wurtz-stannite Cu2CdSiSe4, Bi on the Cd site, 1 of 4 replaced / PBEsol+D3(BJ) / total magnetic moment per cell 0.958 μ_B / largest local spin magnetic moment μ_spin 0.381 μ_B
CoPdSi4(11-20) surface (R-3m), 3.9 Å slab / GAM / E_vac − EF 4.5 eV
MgFe4Rh5 (P4/mmm) / PBEsol+DMFT / long-time d-shell moment in the paramagnet (maximum over sites) 2.837 μ_B / max. instantaneous d moment 2.999 μ_B
YBiSe (P4/nmm), S substituting for Se, 25% S / LAK (remark: doubtful: the k-mesh, or the interpolation on it, may be too coarse) / density of electronic states g(E) within roughly 0.4 eV on either side of the Fermi level 0.203 states/eV per atom
Sc3Cu (Immm) / HISS / calculated Eg 0.0 eV
Ni3Pd3C2 (C2) / r²SCAN / ΔHf 0.1 eV atom⁻¹
InAl2N3 (R3), Cd on the Al site (site 2 of 2), 1 of 8 replaced / Hartree-Fock (remark: doubtful) / total magnetic moment per cell 1 μ_B
Zr3MoAl2N2 (P3m1) / r2SCAN+D3(BJ)-ATM / ΔHf -1.0 eV atom⁻¹
L21 VNi2Ga(110) surface, 4.0 Å slab / r²SCAN / density of electronic states g(E) within roughly 0.2 eV on either side of the Fermi level 0.728 states/eV per atom
ZrCu4Al8 (C2/m), Zn on the Al site (12-fold site), 1 of 16 replaced / r²SCAN / lattice parameter a 9.984 Å / lattice parameter b 8.595 Å / cell parameter along the c axis 5.052 Å / doped-site bond distance d_avg, averaged over the 12 nearest neighbours 2.712 Å / change in cell volume per atom -0.459 %
Ge11C (C2), neutral missing Ge atom (site 4 of 6), simulation box of 24 atoms / r²SCAN / average outward movement of the atoms coordinating the defect site -0.260 Å / maximum change in position of a host atom 1.113 Å
CsCl-type CoSi (Pm-3m), Mn substituting for Si, 1 in 16 / GGA-PBEsol / lattice parameter a 2.758 Å / doped-site bond distance d_avg, averaged over the 8 nearest neighbours 2.471 Å / change in cell volume per atom 0.596 %